Task: estimate the LDA result for AuPtK5O2 (P4/mmm) (remark: doubtful: the gap is so narrow that the bands may be crossed or inverted).
Answer: computed energy band gap 0.14 eV

Q: What does PBEsol give for AlGa2N3 (P3m1) ((0001) biaxial strain, ε = +2%)?
A: The V/N is 11.4 Å³/atom.

Task: estimate the HSE06 result for Al2Co3Se6 (R3) (up-up-down spin configuration).
Answer: largest on-site spin moment 2.412 μ_B

Task: estimate the r2SCAN result for ordered PbS0.25Te0.75 (P4/mmm) (+2% axial strain along [001] at fixed cross-section).
Answer: E_strain 4.380 meV per atom and longitudinal stress in uniaxial tension (+) or compression (−) 2.055 GPa

Q: What does rev-vdW-DF2 give for ZnBaSb2 (P4/nmm)?
A: The V/N is 31.0 Å³/atom.

Q: What does MACE-MPA-0 (machine-learned potential) give for ZnSiO3 (R-3c)?
A: The bulk modulus B_0 is 230 GPa.
Experiment gives ZnSiO3 (clinopyroxene P21/c) a bulk modulus of 68 GPa (high-pressure phase).

Task: estimate the r2SCAN result for ordered W0.75Mo0.25O3 (Pmmm).
Answer: ΔE_f -2.21 eV atom⁻¹

Q: What does PBEsol give for WLuF6 (Fm-3m) (lattice fixed to that of ScWF6)?
A: The electronic density of states near the Fermi level (within about 0.2 eV) is 1.488 states/eV per atom, the elastic tensor component C11 is 375.7 GPa, the elastic tensor component C12 is 30.40 GPa and the elastic tensor component C44 is -17.07 GPa.